DFT results

Q: What does r²SCAN with independent particles and G0W0's gap, at 589 nm give for orthorhombic CaHfO3 (Pnma) (gap: G0W0, wavelength: 589, thickness: 500)?
A: The refractive index n at 589 nm (below the direct band gap) is 1.93 and the double refraction at 589 nm (if that is longer than the direct-gap wavelength) is 0.015.

Q: What does r²SCAN with independent particles and HSE06's gap, at 589 nm give for rhombohedral Mg₂Ba₄B₃C₉O₁₅N₉ (R3) (gap: HSE06, wavelength: 589, thickness: 500)?
A: The refractive index n at 589 nm (below the direct band gap) is 1.83 and the double refraction at 589 nm (if that is longer than the direct-gap wavelength) is 0.285.

Q: What does r²SCAN with independent particles and r²SCANh's gap, at 589 nm give for trigonal Bi₂Ti₂O₇ (bismuth pyrotitanate) (P3₁) (gap: own, wavelength: 589, thickness: 500)?
A: The refractive index n at 589 nm (below the direct band gap) is 2.56 and the double refraction at 589 nm (if that is longer than the direct-gap wavelength) is 0.002.

Q: What does r²SCAN with independent particles and HSE06's gap, at 589 nm give for monoclinic SiO₂ (silica) (C2/m) (gap: HSE06, wavelength: 589, thickness: 500)?
A: The refractive index n at 589 nm (below the direct band gap) is 1.56 and the double refraction at 589 nm (if that is longer than the direct-gap wavelength) is 0.078.

Q: What does r²SCAN with independent particles and HSE06's gap, at 589 nm give for monoclinic Ta₂YO₅N (Pc) (gap: HSE06, wavelength: 589, thickness: 500)?
A: The refractive index n at 589 nm (below the direct band gap) is 2.32 and the double refraction at 589 nm (if that is longer than the direct-gap wavelength) is 0.012.

Task: estimate the r²SCAN with independent particles and r²SCANh's gap, at 589 nm result for monoclinic MgWO₄ (magnesium tungstate) (C2/m) (gap: own, wavelength: 589, thickness: 500).
Answer: refractive index n at 589 nm (below the direct band gap) 2.08 and double refraction at 589 nm (if that is longer than the direct-gap wavelength) 0.098

Q: What does r²SCAN with independent particles and r²SCANh's gap, at 589 nm give for orthorhombic Ti₂AgLaO₆ (Cmmm) (gap: own, wavelength: 589, thickness: 500)?
A: The refractive index n at 589 nm (below the direct band gap) is 2.50 and the double refraction at 589 nm (if that is longer than the direct-gap wavelength) is 0.024.

Task: estimate the r²SCAN+U with independent particles and HSE06's gap, at 589 nm result for Ni3SiO6 (R3) (gap: HSE06, wavelength: 589, thickness: 500).
Answer: refractive index n at 589 nm (below the direct band gap) 3.18 and double refraction at 589 nm (if that is longer than the direct-gap wavelength) 0.362

Q: What does r²SCAN with independent particles and G0W0's gap, at 589 nm give for orthorhombic TaMg₆O₈ (Cmme) (gap: G0W0, wavelength: 589, thickness: 500)?
A: The refractive index n at 589 nm (below the direct band gap) is 1.86 and the double refraction at 589 nm (if that is longer than the direct-gap wavelength) is 0.261.

Task: estimate the r²SCAN with independent particles and HSE06's gap, at 589 nm result for monoclinic TiZn₂GeN₄ (Pc) (gap: HSE06, wavelength: 589, thickness: 500).
Answer: refractive index n at 589 nm (below the direct band gap) 2.50 and double refraction at 589 nm (if that is longer than the direct-gap wavelength) 0.048

Task: estimate the r²SCAN with independent particles and G0W0's gap, at 589 nm result for orthorhombic Ta₂O₃Br₃ (Pmmm) (gap: G0W0, wavelength: 589, thickness: 500).
Answer: refractive index n at 589 nm (below the direct band gap) 2.04 and double refraction at 589 nm (if that is longer than the direct-gap wavelength) 0.236

Task: estimate the r²SCAN+U with independent particles and HSE06's gap, at 589 nm result for hexagonal VO (vanadium monoxide) (P6₃/mmc) (gap: HSE06, wavelength: 589, thickness: 500).
Answer: refractive index n at 589 nm (below the direct band gap) 2.54 and double refraction at 589 nm (if that is longer than the direct-gap wavelength) 0.183

Task: estimate the r²SCAN+rVV10 with independent particles and HSE06's gap, at 589 nm result for orthorhombic VO₂Cl (vanadium dioxide chloride) (Pnma) (gap: HSE06, wavelength: 589, thickness: 500).
Answer: refractive index n at 589 nm (below the direct band gap) 2.31 and double refraction at 589 nm (if that is longer than the direct-gap wavelength) 0.251

Q: What does r²SCAN with independent particles and HSE06's gap, at 589 nm give for monoclinic KHI₂ (P2₁/c) (gap: HSE06, wavelength: 589, thickness: 500)?
A: The refractive index n at 589 nm (below the direct band gap) is 1.85 and the double refraction at 589 nm (if that is longer than the direct-gap wavelength) is 0.375.